Simulation summary

DFT (LDA) run on CoRu [R-3m, No. 166] (remark: not the ground state; doubtful) finished: spin polarisation near the Fermi level = 5.91 %, largest spin moment on one atom = 0.490 μB